Calculations on CdZnTe2 (P-4m2) with PBEsol yield a lowest optical phonon at the zone centre (negative if imaginary) of 31.90 cm⁻¹.
Calculations on TeSeO6 (R-3) (-1.2% uniaxial strain along [0001]) with r²SCAN yield a lowest optical phonon at the zone centre (negative if imaginary) of 236.0 cm⁻¹, a mean electronic relative permittivity of 5.308 and a long-wavelength refractive index (mean over directions) of 2.304.
Calculations on Ba2GaO4 (I4/mmm) with SevenNet-0 (machine-learned potential) yield a lowest optical phonon at the zone centre (negative if imaginary) of 87.13 cm⁻¹.
With PBEsol, we obtain for CoPtCu10 (C2/m) (at 3 GPa) a lowest optical phonon at the zone centre (negative if imaginary) of 99.90 cm⁻¹.
Calculations on CsAuCdSe2 (Cmme) with PET-OMAD-S (machine-learned potential) yield a lowest optical phonon at the zone centre (negative if imaginary) of 29.62 cm⁻¹.
Calculations on Sr2Zn2OSe2F2 (I4/mmm) (on the lattice of Ba2Zn2OSe2F2) with PBEsol yield a lowest optical phonon at the zone centre (negative if imaginary) of -37.47 cm⁻¹, a mean electronic relative permittivity of 5.310, a long-wavelength refractive index (mean over directions) of 2.304 and a birefringence (extraordinary less ordinary index) of -0.278.
With PBEsol, we obtain for BaNiF6 (R-3m) a lowest optical phonon at the zone centre (negative if imaginary) of -34.93 cm⁻¹, a mean electronic relative permittivity of 3.180, a long-wavelength refractive index (mean over directions) of 1.783 and a birefringence (extraordinary less ordinary index) of 0.066.
With r²SCAN, we obtain for Al2Se2Te (I41md) a lowest optical phonon at the zone centre (negative if imaginary) of 49.45 cm⁻¹, a mean lattice thermal conductivity at 300 K of 3.747 W/(m K), a lattice thermal conductivity across the c axis at 300 K of 3.692 W/(m K), a lattice thermal conductivity along the c axis at 300 K of 3.857 W/(m K) and a mean lattice thermal conductivity at 300 K with a single isotope of each element of 3.824 W/(m K).
With HSEsol, we obtain for CuY3N (Pm-3m) a lowest optical phonon at the zone centre (negative if imaginary) of 66.18 cm⁻¹.
Calculations on Li3OI (Pm-3m) with PET-MAD-S 1.6 (machine-learned potential) yield a lowest optical phonon at the zone centre (negative if imaginary) of 164.9 cm⁻¹.
Calculations on HfZrNbTe6 (P3m1) (+0.8% biaxial strain in the (0001) plane) with rVV10 yield a lowest optical phonon at the zone centre (negative if imaginary) of 20.38 cm⁻¹.
With N12, we obtain for RbCaH2F (P4/mmm) (+1.6% uniaxial strain along [100]) a lowest optical phonon at the zone centre (negative if imaginary) of 59.95 cm⁻¹, a mean electronic relative permittivity of 2.741 and a long-wavelength refractive index (mean over directions) of 1.656.
Calculations on SrPtSeO6 (P312) (on the lattice of SrPtWO6) with r²SCAN+D3(BJ)-ATM yield a lowest optical phonon at the zone centre (negative if imaginary) of 117.5 cm⁻¹, a mean electronic relative permittivity of 4.562, a long-wavelength refractive index (mean over directions) of 2.136 and a birefringence (extraordinary less ordinary index) of -0.553.
With LDA, we obtain for Hg4S3Te (R3m) a lowest optical phonon at the zone centre (negative if imaginary) of 15.73 cm⁻¹.
With PET-OMAD-S (machine-learned potential), we obtain for Mg3BeN2O (P4/mmm) a lowest optical phonon at the zone centre (negative if imaginary) of 180.8 cm⁻¹, a mean lattice thermal conductivity at 300 K of 14.69 W/(m K), a lattice thermal conductivity across the c axis at 300 K of 17.60 W/(m K), a lattice thermal conductivity along the c axis at 300 K of 8.882 W/(m K) and a mean lattice thermal conductivity at 300 K with a single isotope of each element of 15.25 W/(m K).
Calculations on MgGeP2 (I-42d) (+1.5% shear strain between [100] and [001]) with PBEsol yield a lowest optical phonon at the zone centre (negative if imaginary) of 99.18 cm⁻¹.
With PET-OMat-S (machine-learned potential), we obtain for Cd2Ge2AsP3 (C2) a lowest optical phonon at the zone centre (negative if imaginary) of 55.61 cm⁻¹.
Calculations on ZnHfN2 (I-42d) with PBEsol yield a lowest optical phonon at the zone centre (negative if imaginary) of 129.6 cm⁻¹, a mean electronic relative permittivity of 6.826, a long-wavelength refractive index (mean over directions) of 2.613 and a birefringence (extraordinary less ordinary index) of 0.058.
With HSE06, we obtain for ScIn2S4Br (C2/m) a lowest optical phonon at the zone centre (negative if imaginary) of -117.3 cm⁻¹.
With PET-OMAD-S (machine-learned potential), we obtain for SnGeSi6 (P-42m) (+2.4% biaxial strain in the (001) plane, other dimensions held) a lowest optical phonon at the zone centre (negative if imaginary) of 81.91 cm⁻¹.
With GFN1-xTB (tight binding), we obtain for TiPtS2Se2 (P-3m1) (at 6 GPa) (remark: doubtful: it relaxed to a cell whose proportions differ from the given one's by over 8%) a lowest optical phonon at the zone centre (negative if imaginary) of 45.40 cm⁻¹.
Calculations on InAl3P2As2 (P-4m2) with r²SCAN yield a lowest optical phonon at the zone centre (negative if imaginary) of 64.50 cm⁻¹, a mean lattice thermal conductivity at 300 K of 21.98 W/(m K), a lattice thermal conductivity across the c axis at 300 K of 26.36 W/(m K), a lattice thermal conductivity along the c axis at 300 K of 13.21 W/(m K) and a mean lattice thermal conductivity at 300 K with a single isotope of each element of 22.00 W/(m K).
Calculations on A15 V3Pt (Pm-3n) (+1.6% biaxial strain in the (001) plane) with PBEsol yield a lowest optical phonon at the zone centre (negative if imaginary) of 86.40 cm⁻¹.
With r²SCAN, we obtain for rhombohedral Ba2BiSbO6 (-2% biaxial strain in the (0001) plane) a lowest optical phonon at the zone centre (negative if imaginary) of -62.17 cm⁻¹, a mean electronic relative permittivity of 4.867, a long-wavelength refractive index (mean over directions) of 2.206 and a birefringence (extraordinary less ordinary index) of 0.010.
With HSE06, we obtain for Zr6WPt (I4/mmm) (on the lattice of Nb6WPt) a lowest optical phonon at the zone centre (negative if imaginary) of -68.25 cm⁻¹.
Calculations on Cs2SrZn2Se3S (Cm) with PET-OMat-S (machine-learned potential) yield a lowest optical phonon at the zone centre (negative if imaginary) of 39.04 cm⁻¹.
With SevenNet-0 (machine-learned potential), we obtain for TiZnNi6 (Cmmm) (on the lattice of ZrTiNi6) a lowest optical phonon at the zone centre (negative if imaginary) of 90.71 cm⁻¹.
With PBEsol, we obtain for Lu3As2Bi (P-3m1) a lowest optical phonon at the zone centre (negative if imaginary) of 69.81 cm⁻¹.
With r²SCAN, we obtain for BaAl2O4 (C2) (-2.4% uniaxial strain along [001]) a lowest optical phonon at the zone centre (negative if imaginary) of 35.84 cm⁻¹, a mean electronic relative permittivity of 2.859 and a long-wavelength refractive index (mean over directions) of 1.691. As measured, unstrained BaAl2O4 (P63) has a refractive index of 1.683 (at 589 nm).
With r²SCAN, we obtain for TiGeO4 (I-4m2) a lowest optical phonon at the zone centre (negative if imaginary) of 195.3 cm⁻¹, a mean electronic relative permittivity of 4.857, a long-wavelength refractive index (mean over directions) of 2.204 and a birefringence (extraordinary less ordinary index) of 0.024.
With PET-OMat-S (machine-learned potential), we obtain for SrMgZnGa2 (I-4m2) (at 3 GPa) a lowest optical phonon at the zone centre (negative if imaginary) of 90.76 cm⁻¹.
Calculations on CV2 (P-3m1) (+3.6% shear strain between [0001] and [1-100]) with MACE-MPA-0 (machine-learned potential) yield a lowest optical phonon at the zone centre (negative if imaginary) of 182.8 cm⁻¹.